Calculated properties

Q: What does PBEsol give for CaAl2Si2-type As2BaMg2?
A: The calculated band gap is 1.04 eV.